Computed values

Task: estimate the DFT-PBEsol result for the neutral vacancy in diamond cubic silicon (Fd3̄m) (32-atom simulation cell) (remark: doubtful: the moment doesn't fit the electron count, so bands are partly filled on this k-mesh).
Answer: net spin magnetic moment per cell 0.667 μB and largest atomic spin magnetic moment 0.039 μB

Task: estimate the DFT (LDA) result for the (100) facet of tetragonal hafnium oxide (film 5.3 angstroms in thickness).
Answer: IP 4.94 eV